Relaxed structures from a DFT study of interstitial O near the interface of amorphous HfO2 on amorphous Al2O3

They can include metastable forms and reference structures, such as a clean host or a free molecule. Learned potentials proposed many of the starting structures, and made any amorphous part.

A periodic cell (Al52Hf40O159, charge +1, net moment 1 μB), relaxed in r2SCAN:
251
Lattice="11 0 0 0 11 0 0 0 23.3476" pbc="T T T"
Al 3.323 7.134 0.026
O 0.776 4.498 0.153
Hf 0.072 6.537 0.245
Hf 1.219 9.471 0.356
Hf 4.713 2.315 0.468
O 9.707 3.086 0.523
O 3.775 5.426 0.534
O 2.454 0.141 0.569
O 7.149 7.253 0.641
Hf 8.203 1.856 0.84
Hf 4.534 9.97 0.96
Hf 8.093 8.939 1.087
O 1.771 7.571 1.18
O 10.093 8.24 1.151
O 4.441 7.808 1.328
O 8.615 10.987 1.506
O 7.508 4.965 1.576
O 1.007 1.914 1.689
Hf 5.38 5.821 1.849
O 6.337 9.821 1.787
O 4.422 1.183 2.046
O 5.097 3.767 1.979
O 10.223 5.65 2.029
Hf 0.092 3.751 2.142
O 0.948 9.805 2.387
O 7.092 1.768 2.671
O 3.504 9.927 2.679
Hf 2.369 0.699 2.767
O 1.682 4.378 3.024
Hf 2.912 7.998 3.074
Hf 10.691 8.277 3.146
O 8.452 9.009 3.17
Hf 8.449 5.251 3.315
O 3.931 6.283 3.34
Hf 7.398 10.872 3.354
O 9.55 3.464 3.52
O 6.616 6.446 3.497
Hf 5.281 2.618 3.675
O 1.213 7.13 3.702
O 3.471 1.816 4.162
O 9.42 6.942 4.196
O 7.096 3.981 4.354
O 8.947 0.54 4.518
O 1.251 0.837 4.45
O 4.498 4.215 4.616
Hf 2.59 5.156 4.576
Hf 7.454 7.926 4.733
O 6.345 9.745 4.717
Hf 8.375 2.505 5.045
O 3.187 8.499 4.991
O 10.774 9.133 4.964
O 6.425 1.586 5.206
Hf 10.751 0.081 5.474
O 1.877 3.516 5.567
Hf 5.715 5.545 5.621
O 7.734 6.062 5.788
O 5.727 7.573 5.842
O 1.308 6.054 6.033
Hf 4.633 9.286 6.007
O 4.158 0.263 6.114
Hf 2.603 1.631 6.09
O 10.034 5.082 6.138
Hf 10.484 7.181 6.097
O 10.281 2.078 6.184
O 8.57 8.615 6.224
O 3.806 5.81 6.489
O 1.416 0.013 6.841
O 8.087 3.165 6.912
O 4.296 2.819 7.009
Hf 0.614 4.128 7.008
Hf 5.636 1.249 7.199
O 0.874 8.214 7.308
O 9.904 10.618 7.41
O 6.247 5.028 7.539
Hf 8.396 5.1 7.495
O 7.711 0.814 7.562
Hf 2.534 6.95 7.573
Hf 7.925 9.828 7.605
O 5.872 10.101 7.697
O 1.585 2.43 7.848
O 3.674 8.688 7.832
O 9.555 6.924 7.871
Hf 9.423 1.792 8.074
O 10.047 3.807 8.424
O 1.46 5.368 8.398
Hf 0.667 9.946 8.354
Hf 4.8 4.07 8.574
O 3.88 0.793 8.712
O 5.96 2.428 8.912
O 3.958 6.026 9.293
O 10.988 0.799 9.379
O 8.447 9.258 9.396
Hf 4.296 9.902 9.4
Hf 2.196 1.664 9.627
O 8.353 5.479 9.563
O 3.144 3.564 9.704
O 2.129 10.346 9.772
Hf 9.408 7.296 9.873
O 1.94 7.415 9.88
O 8.856 2.169 9.999
O 5.849 8.441 10.011
O 0.031 8.617 9.952
Hf 2.078 5.237 10.298
O 0.76 3.734 10.529
Hf 9.558 4.035 10.521
O 5.832 10.947 10.462
Hf 5.56 1.925 10.848
O 5.564 4.058 10.789
Hf 4.682 7.065 10.888
O 10.565 6.016 10.981
O 3.634 8.805 11.136
Hf 7.271 9.626 11.077
Hf 10.166 0.866 11.294
O 3.693 1.533 11.267
Hf 1.517 8.955 11.424
O 8.406 7.874 11.51
O 1.259 1.445 11.603
O 8.224 0.304 11.776
O 3.172 6.026 11.935
O 10.15 2.709 12.133
O 8.247 4.407 12.059
Al 6.52 4.699 12.088
O 6.212 6.466 12.061
O 10.934 10.119 12.1
Al 0.857 3.176 12.223
Al 2.715 1.243 12.741
O 6.422 2.123 12.681
Al 10.745 6.273 12.756
O 1.093 7.468 12.833
Al 7.533 7.327 12.997
O 6.858 9.09 12.994
O 0.668 4.79 13.061
O 2.134 10.421 13.115
Al 8.097 1.353 13.328
O 2.242 2.939 13.34
O 9.086 6.317 13.551
Al 2.724 6.612 13.603
O 4.175 0.704 13.725
O 9.797 0.73 13.689
O 6.583 4.591 13.877
O 3.543 8.185 13.926
Al 0.302 10.666 13.867
Al 8.372 4.538 13.996
Al 5.594 1.599 14.203
Al 3.556 10.001 14.2
O 8.615 2.803 14.308
O 6.984 0.503 14.503
O 4.365 5.879 14.483
Al 6.84 9.74 14.649
Al 1.524 4.076 14.666
O 6.773 7.298 14.74
O 0.892 1.183 14.825
Al 10.217 2.11 14.903
Al 4.91 7.548 14.972
O 1.934 5.833 15.051
Al 5.393 4.637 15.157
O 5.162 9.502 15.184
O 10.818 9.631 15.204
O 10.824 3.811 15.305
O 5.233 2.842 15.429
O 8.218 9.2 15.618
O 2.941 10.629 15.743
O 8.427 5.202 15.796
Al 8.22 7.318 15.897
Al 2.205 1.267 16.02
O 2.381 3.152 15.967
O 9.991 7.077 16.193
O 9.686 1.222 16.339
Al 10.225 5.169 16.426
Al 9.312 10.426 16.384
Al 0.056 8.459 16.5
O 4.342 7.536 16.657
Al 2.199 6.232 16.793
O 5.104 0.651 16.887
O 5.864 4.973 16.886
Al 4.244 9.996 16.884
Al 5.531 2.382 17.209
O 1.614 7.9 17.153
O 7.264 2.877 17.335
Al 7.639 4.696 17.349
O 0.701 5.466 17.346
O 7.406 7.168 17.493
O 8.024 0.01 17.615
Al 8.543 1.688 17.577
O 10.357 9.693 17.638
O 2.559 1.501 17.715
Al 2.567 3.357 17.748
O 3.196 5.21 17.838
Al 5.681 7.654 17.804
O 9.58 4.367 17.936
O 5.59 9.376 17.933
O 2.993 10.004 18.206
O 5.596 0.847 18.309
O 4.393 3.212 18.372
Al 4.893 5.022 18.438
Al 2.117 8.611 18.705
Al 6.83 10.36 18.732
O 1.209 3.508 18.934
Al 0.19 5 19.031
O 7.632 5.149 19.098
Al 2.767 0.473 19.232
O 9.139 2.067 19.159
O 5.335 6.62 19.162
Al 10.729 10.371 19.241
Al 8.012 7.012 19.297
O 0.921 0.608 19.528
O 9.722 6.928 19.53
O 7.59 8.9 19.507
Al 8.829 3.861 19.606
O 0.696 8.975 19.686
O 1.13 6.247 19.943
O 3.072 7.902 19.966
Al 1.063 2.268 20.193
O 5.365 4.455 20.248
O 6.812 0.373 20.298
O 2.813 1.968 20.263
Al 4.009 3.215 20.38
O 9.515 10.796 20.417
O 10.299 4.241 20.54
Al 0.018 7.55 20.47
Al 8.336 1.296 20.594
O 3.826 10.618 20.551
Al 2.699 6.296 20.785
O 7.886 3.065 20.91
Al 5.746 6.104 20.979
O 7.274 7.019 21.027
O 2.99 4.516 21.117
Al 7.246 8.772 21.228
Al 3.996 8.872 21.167
Al 5.303 0.318 21.309
O 5.098 2.262 21.427
Al 6.412 3.493 21.663
O 4.336 6.95 21.727
O 5.655 9.361 21.663
O 0.517 2.401 21.898
O 0.102 8.088 22.181
Al 9.598 10.629 22.159
Al 10.405 3.859 22.344
O 8.587 1.046 22.363
O 6.406 5.106 22.411
O 1.951 6.331 22.428
O 8.418 9.331 22.448
O 9.467 5.537 22.722
O 3.116 8.948 22.793
Al 2.524 4.546 22.899
O 0.135 10.955 22.913
O 5.171 0.427 23.075
O 2.842 2.784 23.238
Al 1.371 1.527 23.292
O 6.653 2.723 23.321
Al 7.798 5.737 23.318

A periodic cell (Al52Hf40O159, charge -1, net moment 1 μB), relaxed in r2SCAN:
251
Lattice="11 0 0 0 11 0 0 0 23.3476" pbc="T T T"
Al 3.332 7.117 0.005
O 0.803 4.502 0.138
Hf 0.093 6.543 0.221
Hf 1.238 9.468 0.36
Hf 4.742 2.377 0.489
O 9.742 3.091 0.52
O 3.794 5.412 0.507
O 2.479 0.142 0.552
O 7.189 7.267 0.639
Hf 8.232 1.867 0.839
Hf 4.579 9.949 0.88
O 10.138 8.261 1.144
Hf 8.127 8.955 1.093
O 1.795 7.546 1.16
O 4.473 7.795 1.283
O 8.648 -0.001 1.505
O 7.552 4.971 1.555
O 1.053 1.922 1.691
O 6.363 9.834 1.763
Hf 5.403 5.849 1.852
O 5.141 3.809 1.998
O 10.274 5.678 2.021
O 4.423 1.269 2.064
Hf 0.132 3.766 2.142
O 1.017 9.756 2.401
O 7.095 1.768 2.647
O 3.567 9.943 2.596
Hf 2.424 0.711 2.773
O 1.704 4.383 3.046
Hf 2.94 8.029 3.041
Hf 10.727 8.231 3.15
O 8.473 9.008 3.165
Hf 8.461 5.244 3.305
O 3.948 6.308 3.319
Hf 7.42 10.885 3.362
O 9.581 3.466 3.5
O 6.648 6.458 3.471
Hf 5.302 2.639 3.698
O 1.27 7.112 3.709
O 3.499 1.829 4.191
O 9.436 6.925 4.197
O 7.137 3.982 4.342
O 1.284 0.837 4.439
O 8.977 0.545 4.502
O 4.516 4.243 4.636
Hf 2.599 5.207 4.605
Hf 7.466 7.925 4.731
O 6.381 9.756 4.722
O 3.212 8.617 4.912
O 10.8 9.121 4.947
Hf 8.405 2.506 5.056
O 6.459 1.587 5.188
Hf 10.793 0.077 5.472
O 1.928 3.537 5.591
Hf 5.692 5.561 5.687
O 7.716 6.081 5.815
O 5.743 7.599 5.834
Hf 4.635 9.297 6.024
O 4.193 0.275 6.099
Hf 2.64 1.638 6.138
O 10.022 5.069 6.128
O 1.284 6.056 6.055
Hf 10.485 7.174 6.111
O 10.292 2.076 6.177
O 8.599 8.605 6.212
O 3.781 5.95 6.423
O 1.415 0.014 6.84
O 8.091 3.159 6.917
Hf 0.622 4.13 7.008
O 4.349 2.815 7.057
Hf 5.659 1.24 7.232
O 0.885 8.212 7.323
O 9.904 10.613 7.392
O 7.738 0.815 7.535
O 6.236 4.975 7.546
Hf 8.395 5.092 7.499
Hf 7.924 9.83 7.577
Hf 2.517 6.97 7.662
O 5.886 10.111 7.692
O 1.569 2.426 7.85
O 3.682 8.704 7.824
O 9.566 6.91 7.874
Hf 9.443 1.79 8.087
O 10.054 3.808 8.422
O 1.494 5.328 8.395
Hf 0.624 9.941 8.382
O 3.816 0.768 8.647
Hf 4.906 3.972 8.724
O 5.992 2.285 9.019
O 4.137 5.861 9.325
O 10.959 0.8 9.385
O 8.385 9.252 9.373
Hf 4.246 9.924 9.428
O 8.338 5.471 9.543
Hf 2.191 1.647 9.627
O 3.16 3.496 9.7
O 2.097 10.34 9.762
O 2.247 7.307 9.906
Hf 9.411 7.328 9.872
O 10.982 8.661 9.918
O 8.857 2.182 9.995
O 5.774 8.44 10.004
Hf 2.18 5.224 10.283
O 0.759 3.803 10.55
Hf 9.556 4.059 10.524
O 5.79 10.913 10.453
O 5.597 3.931 10.856
Hf 4.513 7.135 10.867
Hf 5.614 1.844 11.035
O 10.492 6.04 11.007
Hf 7.22 9.6 11.061
O 3.617 8.955 11.237
Hf 10.115 0.875 11.322
O 3.703 1.471 11.266
Hf 1.49 8.912 11.375
O 8.347 7.848 11.484
O 1.248 1.459 11.586
O 8.142 0.329 11.763
O 8.217 4.413 12.049
O 3.187 5.919 11.998
O 6.111 6.488 12.022
O 10.144 2.73 12.126
Al 6.487 4.746 12.098
O 10.896 10.112 12.078
Al 0.849 3.194 12.216
Al 2.699 1.228 12.739
Al 10.717 6.269 12.765
O 1.078 7.442 12.806
O 6.337 2.022 12.892
Al 7.466 7.306 12.973
O 6.841 9.072 12.98
O 0.615 4.782 13.103
O 2.067 10.405 13.102
O 2.22 2.936 13.335
Al 8.007 1.317 13.394
O 9.051 6.326 13.562
Al 2.708 6.56 13.607
O 9.773 0.735 13.656
O 4.105 0.663 13.76
Al 0.28 10.653 13.843
O 6.602 4.667 13.878
O 3.467 8.143 13.939
Al 8.369 4.532 13.988
Al 3.471 9.954 14.184
O 8.601 2.798 14.315
O 4.358 5.866 14.487
O 7.032 0.384 14.582
Al 5.506 1.409 14.566
Al 1.504 4.061 14.674
O 6.746 7.329 14.748
Al 6.822 9.629 14.669
O 0.863 1.179 14.823
Al 10.199 2.1 14.894
Al 4.849 7.533 14.983
O 1.931 5.811 15.061
O 5.106 9.432 15.148
Al 5.417 4.659 15.168
O 10.788 9.622 15.184
O 10.812 3.793 15.337
O 5.261 2.941 15.482
O 8.224 9.153 15.645
O 2.824 10.55 15.732
O 8.44 5.2 15.823
Al 8.226 7.291 15.898
Al 2.212 1.245 15.991
O 2.37 3.132 15.959
O 10.008 7.067 16.201
O 5.062 0.75 16.348
O 9.652 1.21 16.328
Al 10.256 5.176 16.44
Al 9.276 10.415 16.386
Al 0.061 8.466 16.485
O 4.294 7.408 16.673
Al 2.278 6.261 16.784
Al 4.287 10.191 16.8
O 5.896 5.049 16.894
O 1.622 7.915 17.142
Al 5.502 2.233 17.248
O 0.757 5.469 17.336
O 7.246 2.868 17.382
Al 7.62 4.68 17.351
O 7.404 7.21 17.496
Al 8.532 1.682 17.584
O 10.366 9.708 17.626
O 8.015 0.008 17.651
O 2.623 1.489 17.69
Al 2.611 3.35 17.722
Al 5.659 7.678 17.771
O 5.596 9.417 17.791
O 3.209 5.197 17.863
O 9.652 4.378 17.969
O 3.075 10.03 18.19
O 4.414 3.218 18.383
Al 4.921 5.037 18.418
O 5.584 0.874 18.517
Al 2.172 8.648 18.66
Al 6.759 10.4 18.724
O 1.261 3.474 18.926
Al 0.254 4.952 18.999
O 7.675 5.17 19.091
Al 2.832 0.478 19.216
O 9.166 2.069 19.157
O 5.364 6.646 19.16
Al 10.763 10.377 19.223
Al 7.972 7.057 19.29
O 0.967 0.607 19.508
O 7.445 8.924 19.526
Al 8.867 3.876 19.599
O 9.668 7.093 19.564
O 0.755 8.996 19.662
O 1.109 6.249 19.93
O 3.09 7.904 19.94
Al 1.112 2.248 20.194
O 5.4 4.473 20.238
O 2.86 1.952 20.271
Al 4.045 3.223 20.335
O 6.851 0.355 20.381
Al 0.033 7.588 20.446
O 9.553 10.791 20.41
O 10.34 4.243 20.537
Al 8.373 1.304 20.596
O 3.865 10.602 20.565
Al 2.696 6.296 20.745
O 7.92 3.08 20.906
Al 5.757 6.116 20.971
O 3.007 4.517 21.079
O 7.274 7.038 21.053
Al 4.008 8.862 21.17
Al 5.306 0.368 21.326
Al 7.221 8.794 21.26
O 5.125 2.288 21.411
Al 6.44 3.509 21.649
O 4.34 6.953 21.709
O 5.639 9.357 21.794
O 0.552 2.395 21.893
O 0.133 8.107 22.169
Al 9.628 10.628 22.153
Al 10.434 3.856 22.337
O 8.642 1.063 22.361
O 6.417 5.116 22.41
O 1.964 6.325 22.395
O 8.433 9.347 22.447
O 9.488 5.539 22.711
O 3.107 8.934 22.778
Al 2.544 4.545 22.865
O 0.156 10.955 22.922
O 5.185 0.487 23.089
O 2.869 2.792 23.222
Al 1.407 1.528 23.294
O 6.687 2.737 23.308
Al 7.817 5.754 23.299

A periodic cell (Al52Hf40O159), relaxed in r2SCAN:
251
Lattice="11 0 0 0 11 0 0 0 23.3476" pbc="T T T"
Al 3.331 7.119 0.085
O 0.779 4.501 0.164
Hf 0.072 6.535 0.273
Hf 1.264 9.495 0.277
O 2.478 0.15 0.526
Hf 4.704 2.282 0.483
O 9.674 3.064 0.531
O 3.781 5.415 0.554
O 7.143 7.25 0.6
Hf 8.158 1.846 0.824
Hf 4.541 9.971 1.02
Hf 8.085 8.924 1.102
O 1.761 7.601 1.183
O 10.027 8.156 1.177
O 4.456 7.778 1.393
O 8.591 10.978 1.464
O 7.489 4.963 1.589
O 1.028 1.921 1.656
O 6.33 9.782 1.85
Hf 5.381 5.798 1.885
O 4.411 1.123 2.041
O 5.072 3.731 1.985
O 10.2 5.591 2.012
Hf 0.097 3.735 2.164
O 0.882 9.869 2.293
O 7.052 1.751 2.624
O 3.439 9.908 2.683
Hf 2.344 0.702 2.755
O 1.658 4.404 3.061
Hf 2.909 7.968 3.103
Hf 10.678 8.38 3.145
O 8.472 9.047 3.184
Hf 8.464 5.255 3.332
O 3.921 6.251 3.366
Hf 7.396 10.886 3.384
O 9.559 3.46 3.541
O 6.622 6.459 3.489
Hf 5.284 2.604 3.691
O 1.167 7.199 3.707
O 3.464 1.82 4.146
O 9.434 6.962 4.169
O 7.103 3.969 4.344
O 1.244 0.849 4.432
O 8.966 0.563 4.498
O 4.521 4.201 4.637
Hf 2.617 5.127 4.631
Hf 7.477 7.926 4.737
O 6.373 9.749 4.746
O 3.212 8.494 4.99
O 10.777 9.173 4.984
Hf 8.391 2.514 5.067
O 6.453 1.557 5.168
Hf 10.764 0.117 5.496
O 1.891 3.497 5.579
Hf 5.726 5.547 5.643
O 7.756 6.05 5.755
O 5.759 7.575 5.857
O 1.339 6.05 6.046
Hf 4.645 9.276 6.033
O 4.176 0.253 6.075
Hf 2.628 1.621 6.112
O 10.059 5.085 6.119
Hf 10.539 7.181 6.077
O 10.285 2.092 6.196
O 8.591 8.602 6.225
O 3.824 5.83 6.497
O 1.415 0.024 6.833
O 8.099 3.182 6.919
O 4.322 2.806 6.992
Hf 0.631 4.132 7.025
Hf 5.644 1.237 7.195
O 0.92 8.213 7.313
O 9.899 10.627 7.418
O 7.724 0.828 7.514
O 6.281 5.011 7.522
Hf 8.427 5.118 7.489
Hf 7.922 9.838 7.575
Hf 2.558 6.957 7.66
O 5.88 10.117 7.684
O 1.59 2.433 7.844
O 3.704 8.698 7.847
O 9.608 6.924 7.856
Hf 9.419 1.805 8.095
O 10.062 3.82 8.424
O 1.491 5.346 8.407
Hf 0.641 9.937 8.366
Hf 4.853 4.05 8.598
O 3.856 0.794 8.651
O 5.985 2.38 8.912
O 4.106 5.917 9.293
O 10.982 0.828 9.375
O 8.38 9.247 9.365
Hf 4.276 9.94 9.424
O 8.364 5.499 9.538
Hf 2.205 1.664 9.614
O 3.172 3.526 9.689
O 2.116 10.355 9.745
O 2.217 7.328 9.926
Hf 9.418 7.345 9.863
O 10.981 8.696 9.919
O 8.845 2.201 9.998
O 5.785 8.471 10.013
Hf 2.174 5.251 10.298
O 5.853 10.969 10.403
Hf 9.572 4.074 10.522
O 0.766 3.817 10.56
O 5.605 4.011 10.775
Hf 5.594 1.921 10.864
Hf 4.53 7.151 10.861
O 10.514 6.069 11.01
Hf 7.237 9.624 11.063
O 3.716 1.499 11.24
O 3.632 8.972 11.233
Hf 10.179 0.864 11.296
Hf 1.515 8.908 11.351
O 8.364 7.889 11.496
O 1.276 1.472 11.584
O 8.232 0.292 11.762
O 8.236 4.454 12.042
Al 6.503 4.77 12.044
O 3.199 5.977 12.01
O 6.129 6.514 12.017
O 10.155 2.719 12.12
O 10.969 10.135 12.097
Al 0.862 3.201 12.226
Al 2.732 1.237 12.722
O 6.457 2.102 12.689
Al 10.731 6.301 12.768
O 1.103 7.476 12.824
Al 7.465 7.349 12.973
O 6.805 9.113 12.992
O 0.63 4.804 13.103
O 2.118 10.479 13.207
Al 8.107 1.351 13.322
O 2.247 2.95 13.34
O 9.054 6.358 13.558
Al 2.73 6.646 13.627
O 4.223 0.678 13.67
O 9.801 0.74 13.681
O 6.566 4.62 13.84
Al 0.327 10.686 13.861
Al 8.354 4.566 13.963
O 3.52 8.231 14
Al 5.612 1.578 14.19
O 8.621 2.833 14.288
Al 3.556 10.045 14.274
O 7.004 0.501 14.52
O 4.354 5.906 14.477
Al 1.52 4.141 14.665
O 6.733 7.315 14.736
Al 6.808 9.739 14.658
O 0.857 1.24 14.838
Al 10.209 2.141 14.901
Al 4.879 7.569 15.02
Al 5.368 4.65 15.113
O 1.931 5.9 15.078
O 10.832 9.657 15.215
O 10.835 3.833 15.347
O 5.161 9.521 15.302
O 5.207 2.848 15.362
O 8.212 9.194 15.585
O 8.416 5.226 15.782
O 3.03 10.818 15.794
O 2.428 3.254 15.946
Al 8.199 7.32 15.869
Al 2.188 1.394 15.977
O 9.97 7.112 16.195
O 9.629 1.221 16.302
Al 9.316 10.422 16.314
Al 10.243 5.218 16.417
Al 0.065 8.476 16.522
O 4.293 7.377 16.689
Al 2.283 6.338 16.822
O 5.842 4.922 16.866
Al 4.321 10.352 17.027
Al 5.489 2.438 17.123
O 1.642 8.005 17.216
O 5.29 0.768 17.257
O 7.235 2.873 17.314
Al 7.629 4.674 17.31
O 0.708 5.603 17.337
Al 8.475 1.655 17.529
O 7.359 7.19 17.479
O 10.294 9.698 17.62
O 7.995 10.975 17.593
O 2.39 1.608 17.68
Al 2.512 3.44 17.749
Al 5.609 7.645 17.815
O 9.582 4.414 17.925
O 3.185 5.222 17.891
O 5.519 9.366 18.056
O 2.981 10.166 18.281
O 4.389 3.189 18.376
Al 4.89 4.997 18.436
Al 6.901 10.237 18.714
Al 2.124 8.75 18.783
O 1.147 3.652 18.889
Al 0.122 5.141 19
O 9.059 2.064 19.106
O 7.611 5.124 19.062
Al 2.386 0.611 19.174
O 5.332 6.591 19.178
Al 8.032 6.96 19.246
Al 10.6 10.421 19.209
O 0.597 0.838 19.391
O 9.761 6.81 19.509
O 7.715 8.856 19.504
Al 8.816 3.834 19.574
O 0.598 9.031 19.66
O 1.116 6.275 19.995
O 3.066 7.922 19.998
O 6.71 0.427 20.099
O 2.669 2.073 20.179
Al 0.874 2.467 20.17
O 5.357 4.417 20.261
Al 3.965 3.195 20.361
O 9.409 10.794 20.425
Al 8.264 1.296 20.538
O 10.311 4.127 20.532
Al 0.009 7.582 20.47
O 3.905 10.489 20.741
Al 2.689 6.297 20.792
O 2.447 10.665 20.796
O 7.845 3.058 20.88
Al 5.773 6.066 20.965
O 7.313 6.967 20.981
O 2.996 4.529 21.128
Al 4.093 8.732 21.242
Al 7.34 8.699 21.222
Al 5.397 0.319 21.355
O 5.055 2.21 21.409
Al 6.373 3.482 21.643
O 5.762 9.356 21.56
O 4.383 6.933 21.74
O 0.494 2.414 21.931
O 0.114 8.09 22.187
Al 9.553 10.662 22.174
O 8.453 1.023 22.325
Al 10.389 3.853 22.38
O 6.425 5.094 22.395
O 1.98 6.342 22.453
O 8.454 9.296 22.459
O 9.471 5.524 22.711
Al 2.529 4.547 22.906
O 3.224 8.914 22.857
O 0.097 10.964 22.916
O 5.275 0.39 23.113
O 2.857 2.784 23.221
Al 1.385 1.52 23.25
O 6.612 2.739 23.302
Al 7.799 5.716 23.331
